First-principles data

compound	system	method	remark	initial-state In 1s binding-energy shift (relative to its element's mean in the defect-free film) [eV]	initial-state In 1s binding-energy shift (relative to the same atom without the defect) [eV]
a-InGaZnO (In:Ga:Zn = 5:1:6)	In atom (bonded to 6 O; 3.36 Å from the defect) at interstitial H (charge -1; as H on metal; nearest metals Zn at 1.6 Å, Zn at 1.7 Å, In at 3.1 Å, In at 3.4 Å and Zn at 3.4 Å)	DFT-r2SCAN	not checked against measurements; a learned potential made the glass; usually not the lowest form at this charge; includes a lasting rearrangement of the glass; without the cell's charged background, about 0.2 eV higher per unit of positive charge; with the core hole its sign may differ	0.22	0.24
a-InGaZnO (In:Ga:Zn = 4:1:1)	In atom (neighbours O at 2.11, 2.21, 2.22 and 2.23 Å; H at 1.80 Å; nearest metal In at 3.29 Å; 1.8 Å from the defect) at interstitial H (charge -1; as H on metal; nearest metals In at 1.8 Å, In at 3.1 Å, In at 3.4 Å, In at 3.5 Å and In at 3.5 Å)	DFT-r2SCAN	not checked against measurements; a learned potential made the glass; usually not the lowest form at this charge; without the cell's charged background, about 0.2 eV higher per unit of positive charge; with the core hole its sign may differ	-0.13	-0.37
a-InGaZnO (In:Ga:Zn = 1:2:1)	In atom (bonded to 6 O; 3.78 Å from the defect) at interstitial H (charge -1; as H on metal; nearest metals Zn at 1.7 Å, Ga at 1.9 Å, Zn at 2.4 Å, Ga at 2.5 Å and In at 3.4 Å)	DFT-r2SCAN	not checked against measurements; a learned potential made the glass; usually not the lowest form at this charge; without the cell's charged background, about 0.2 eV higher per unit of positive charge; with the core hole its sign may differ	-0.34	-0.03
amorphous indium gallium oxide with an atomic In:Ga ratio of 2:1	In atom (bonded to 5 O; 3.55 Å from the defect) at an O vacancy holding one H (charge -1; as H on metal; the missing O was bonded to 2 In and 1 Ga; nearest metals Ga at 1.9 Å, In at 2.2 Å, In at 2.3 Å, In at 3.0 Å and In at 3.6 Å)	DFT-r2SCAN	not checked against measurements; a learned potential made the glass; it may ionize in a larger cell; metals trap two of the electrons, and in HSE06 such forms are almost never as stable as charge +1; includes a lasting rearrangement of the glass; without the cell's charged background, about 0.2 eV higher per unit of positive charge; with the core hole its sign may differ	-0.33	-0.30